DFT results

DFT-r2SCAN predicts that ordered Zn₀.₃Cd₀.₁Hg₀.₆S₀.₂Te₀.₈ [Cm] has a mean separation ⟨d⟩ between cadmium and its 4 closest neighbors of 2.750 Å and a mean separation ⟨d⟩ between zinc and its 4 closest neighbors of 2.597 Å.
DFT-HSE06 gives ZnCd₅S₂SeTe₃ [Cm] a mean separation ⟨d⟩ between cadmium and its 4 closest neighbors of 2.704 Å and a mean separation ⟨d⟩ between zinc and its 4 closest neighbors of 2.608 Å.
DFT-r2SCAN gives ordered Hg₀.₄Zn₀.₁Cd₀.₅S₀.₆Te₀.₄ [Cm] a mean separation ⟨d⟩ between cadmium and its 4 closest neighbors of 2.643 Å and a mean separation ⟨d⟩ between zinc and its 4 closest neighbors of 2.554 Å.
DFT-r2SCAN predicts that ordered Zn₀.₃₇₅Cd₀.₆₂₅Se₀.₁₂₅Te₀.₈₇₅ [Pmm2] has a mean separation ⟨d⟩ between cadmium and its 4 closest neighbors of 2.807 Å.
DFT-HSE06 gives ordered Zn₀.₄Cd₀.₂Hg₀.₄Se₀.₄Te₀.₆ [Cm] a mean separation ⟨d⟩ between cadmium and its 4 closest neighbors of 2.779 Å and a mean separation ⟨d⟩ between zinc and its 4 closest neighbors of 2.620 Å.
DFT-r2SCAN predicts that Hg6ZnCd5Se4Te8 [Fmm2] has a mean separation ⟨d⟩ between cadmium and its 4 closest neighbors of 2.758 Å.
DFT-PBEsol predicts that ordered Mg₀.₅Cd₀.₅S [Cm] has a mean separation ⟨d⟩ between cadmium and its 4 closest neighbors of 2.525 Å.